DFT results

| Crystal | Space group | Case | Functional | Remark | Energy of substitution [eV] |
|---|---|---|---|---|---|
| tetragonal ordered In0.5Ga0.5N | I-42d | Cd(Ga) defect, 1/8 substitution | PBEsol+D3(BJ) | doubtful: it includes the strain energy of another functional's geometry | 3.48 |